Calculated properties

diffusion of the O interstitial or interstitialcy along the (11-22) twin boundary in WC-type TaN by r2SCAN (remark: not checked against measurements) -> ΔE_seg (reference: same defect in bulk TaN, negative = segregation favored) -3.87 eV